DFT results

[GGA-PBEsol] 16-formula-unit rutile TiO2 cell containing 3 Ga in place of Ti and 1 more in interstitial positions, stress-free P1 phase, most stable arrangement tested, ideal rutile frame with a ≤ b, single-domain state at fixed strain and 0 K (remark: the same calculation in r2SCAN+rVV10 missed its lab check; the rutile cell can't hold a distortion that may lower it; undoped rutile TiO2 comes out much too soft): permittivity between fields of ±1 MV/cm (along c) = 55.1, polarization induced by 1 MV/cm (along c, in the stiffer sense) = 4.72 μC/cm², energy density stored at 1 MV/cm (along c, in the stiffer sense) = 2.35 J/cm³, polarization induced by 1 MV/cm (along c, in the softer sense) = 4.85 μC/cm², energy density stored at 1 MV/cm (along c, in the softer sense) = 2.43 J/cm³